Li2CoCl4 (space group Cmmm), +1% uniaxial strain along [010] | r²SCANh (remark: doubtful: the cells may differ in a second way, such as a distortion that only some of them made, so their differences needn't come from the stated change) | calculated band gap 2.5 eV
SnGe2Si3N8 (space group Pm) | DFT-PBEsol (remark: doubtful: it includes the strain energy of another functional's geometry) | formation energy -0.5 eV per atom
Mg2CdPbO4 (space group P4mm) | r²SCAN+rVV10 (remark: doubtful: it includes the strain energy of another functional's geometry) | formation energy -1.8 eV per atom
Cd4S2SeTe (space group I-4m2) | MACE-MPA-0 (machine-learned potential) | lowest optical phonon at the zone centre (negative if imaginary) -35.58 cm⁻¹
MgAgCu (space group Imma), -1% axial strain in the [010] direction | DFT-PBEsol | density of states within about 0.2 eV of the Fermi level 0.397 states/eV per atom | energy relative to the unstrained cell 0.403 meV/atom | uniaxial stress, positive in tension -0.824 GPa
TiSi2O6 (space group C222), P2-type order, 33% pairs of dissimilar atoms | rigid-ion Morse (force field) | energy relative to the C222 order with 67% unlike pairs 10.56 meV/atom
LaSc (space group P4/mmm), +2% equibiaxial strain in (001) | DFT-PBEsol | lowest optical phonon at the zone centre (negative if imaginary) 160.8 cm⁻¹
TaNb (space group Cmmm) | DFT-PBE | density 12.48 g/cm³ | mean distance to the nearest neighbour 2.868 Å | lattice constant a 3.313 Å | lattice constant b 4.682 Å | lattice constant c 4.697 Å | mean distance from the Nb site to its 8 nearest neighbours 2.871 Å
TaNbV2O10 (space group Pm), +0.5% equibiaxial strain in (100) | DFT-PBE | mean electron effective mass 1.31 electron masses
BiScAl2O6 (space group I-42m), at 4 GPa | PET-OMAD-S+D3(BJ) (machine-learned potential) | volume 10 Å³ per atom
Sc2BiAlO6 (space group P-6m2) | DFT-HSE06 | calculated band gap 2.9 eV
HfMoS4, ultrathin sheet, biaxial in-plane strain ε = +1.5% | DFT (LDA) | work function 6.4 eV
CuSn3O4 (space group P4mm), +3% equibiaxial strain in (001) | r²SCAN+rVV10 | volume 17 Å³ per atom
Hf2CSi (space group Pmmn), external pressure of 6 GPa | PET-OMat-S (machine-learned potential) | volume 15 Å³ per atom
diamond-cubic Ge (space group Fd-3m), at 1.5 GPa | Tersoff (force field) | bulk modulus 82 GPa [expt.: Ge (diamond, Fd-3m) at ambient pressure: bulk modulus 75 GPa (single crystal, adiabatic)]
LaPt (space group Cmcm) | PET-OMat-S (machine-learned potential) | formation energy -1.2 eV per atom [expt.: formation enthalpy -199 kJ/mol (298 K, high temperature calorimetry)]